We ran r2SCAN+U on CsRb2NpCl6 (P21/c) and found that its formation energy is -2.3 eV per atom. We ran r²SCAN on Pt2Cu5 (C2/m) and found that its absorption of a small sphere in water (400 to 700 nm) is 19 μm²/μm³ and its absorption of a small sphere in water (700 to 1350 nm) is 4.3 μm²/μm³. We ran r²SCAN on V3W2 (C2/m) and found that its reflectance (450 nm) is 54 %, its reflectance (550 nm) is 56 %, its reflectance (633 nm) is 57 % and its reflectance (650 nm) is 58 %. When SrCuPuSe3 (Cmcm) is calculated with r2SCAN+rVV10, the formation energy is -1.7 eV per atom.